First-principles data

- Sn₂Zn₂As₃P (C2, #5): r2SCAN+rVV10 B0 68 GPa
- BiLa₃ (Pm3̄m, #221): r2SCAN meta-GGA B0 45 GPa
- Ga₂HgSiAs₄ (I4̄2m, #121): r2SCAN+rVV10 B0 73 GPa
- silicon nitride (P6₃/m, #176): r2SCAN meta-GGA B0 183 GPa [experiment: Si3N4 (cubic spinel, Fd-3m): bulk modulus 300 GPa (isentropic, Birch-Murnaghan fit to shock data, zero-pressure density assumed, shock Hugoniot measurement)]
- RuMoB₄ (Pmmn, #59): r2SCAN meta-GGA B0 303 GPa
- SrCaCrP₂O₈ (P1̄, #2): r2SCAN+U B0 77 GPa
- Zr₃C₂Te (P6₃/mmc, #194): r2SCAN+rVV10 B0 168 GPa
- pseudobrookite magnesium dititanate: r2SCAN meta-GGA B0 174 GPa [experiment: bulk modulus 165 GPa (karrooite, pseudobrookite type, ordered cations, isothermal, K' fixed at 4, high-pressure X-ray diffraction)]
- MoNaO₂ (P6₃/mmc, #194): r2SCAN+U B0 109 GPa
- MgAs₂P₂ (P4₁2₁2, #92): r2SCAN+rVV10 B0 58 GPa
- MgSi₈C₈ (R3̄m, #166): r2SCAN meta-GGA B0 206 GPa
- AcNaCs₂F₆ (Fm3̄m, #225): r2SCAN meta-GGA B0 33 GPa
- nickel titanium (Fd3̄m, #227), without spin polarization: r2SCAN meta-GGA B0 169 GPa [experiment: TiNi (phase not stated): bulk modulus 140 GPa]
- Ti₃ScB₆ (Amm2, #38): r2SCAN meta-GGA B0 221 GPa
- NbNF2 (I4cm): r2SCAN meta-GGA B0 20 GPa
- Co₂NiCaO₆ (Cmcm, #63): r2SCAN+rVV10 B0 135 GPa